1. TlKS (space group P2$_{1}$/m): r2SCAN+rVV10 E$_{f}$ -0.88 eV per atom
2. D019 PtCo$_{3}$, (10$\bar{1}$0) face: r²SCAN workfunction 4.96 eV